MACE-MPA-0+D3(BJ) (machine-learned potential) predicts that Sb4O7 [P-1] has a compression modulus of 59 GPa.
HSE06 hybrid DFT predicts that orthorhombic MgTiCu4 [Cmmm] has a compression modulus of 114 GPa.
PET-MAD-S 1.6 (machine-learned potential) predicts that RuIrGa2 [P4/mmm] has a compression modulus of 197 GPa.
MACE-MPA-0 (machine-learned potential) predicts that monoclinic Ba2LaHfO6 [C2/m] has a compression modulus of 98 GPa.
PET-OMat-S (machine-learned potential) gives TaTiSi [I4/mmm] a compression modulus of 168 GPa.
SevenNet-0 (machine-learned potential) predicts that rhombohedral Sc2SrSnO6 [R3] has a compression modulus of 136 GPa.
PET-OMAD-S (machine-learned potential) predicts that monoclinic Rb4AuBr2Cl [P2/m] has a compression modulus of 14 GPa.
DFT (PBEsol) gives tetragonal Y2CoNiB2N2 [P-4m2] a compression modulus of 204 GPa.
PET-OMAD-S (machine-learned potential) gives Al5P3As2 [Imm2] a compression modulus of 77 GPa.
SevenNet-0 (machine-learned potential) predicts that monoclinic ordered Zn1.5Cd0.5OSe [C2] has a compression modulus of 72 GPa.
MACE-MPA-0 (machine-learned potential) gives Au4SrAs2 [R-3m] a compression modulus of 53 GPa.
DFT (PBEsol) gives triclinic CuNbVO6 [P1] a compression modulus of 30 GPa.
MACE-MPA-0 (machine-learned potential) predicts that tetragonal TiNiGa [I4mm] has a compression modulus of 139 GPa.
DFT (PBEsol) predicts that monoclinic Sr2Ca4Te5Se [C2/m] has a compression modulus of 40 GPa.
MACE-MPA-0 (machine-learned potential) predicts that trigonal K3Nb2BiO9 [P-3m1] has a compression modulus of 132 GPa.
DFT (PBEsol) predicts that tetragonal ScZn2Al [P4/mmm] has a compression modulus of 88 GPa.
SevenNet-l3i5 (machine-learned potential) predicts that tetragonal YCo2SiAs [I4mm] has a compression modulus of 134 GPa.
PET-MAD-S 1.6 (machine-learned potential) gives tetragonal CsRbCaF4 [I4mm] a compression modulus of 38 GPa.
DFT (PBEsol) gives orthorhombic BeCdSSe [Pmm2] a compression modulus of 70 GPa.
DFT (PBEsol) predicts that KSnAs [R3m] has a compression modulus of 29 GPa.
PET-OMat-S (machine-learned potential) gives InGa4As5 [I-4m2] a compression modulus of 56 GPa.
MACE-MPA-0 (machine-learned potential) predicts that tetragonal Ta2Mo3IrAl2 [P4mm] has a compression modulus of 198 GPa.
DFT (PBEsol) gives cubic HfRu2In [Fm-3m] a compression modulus of 203 GPa.
PET-OMAD-S (machine-learned potential) predicts that SrLaLiSSe2 [Cmcm] has a compression modulus of 40 GPa.
PET-OMAD-S (machine-learned potential) predicts that orthorhombic CaCuZn [Imma] has a compression modulus of 58 GPa.
SevenNet-l3i5 (machine-learned potential) predicts that trigonal Co2Sn3 [P-3m1] has a compression modulus of 94 GPa.
DFT (PBEsol) gives cubic HfCu3 [Pm-3m] a compression modulus of 142 GPa.
DFT (PBEsol) predicts that tetragonal BaMgAg2Al [I-4m2] has a compression modulus of 49 GPa.
BEEF-vdW gives rhombohedral ordered LiMg0.5Zn0.5N [R3m] a compression modulus of 103 GPa.
MACE-MPA-0 (machine-learned potential) gives cubic ScCdPt4 [F-43m] a compression modulus of 161 GPa.
MACE-MPA-0 (machine-learned potential) gives ZnB2GeO6 [R-3] a compression modulus of 161 GPa.
DFT (PBEsol) predicts that tetragonal ordered CaCdSi0.75Ge0.25 [I4mm] has a compression modulus of 56 GPa.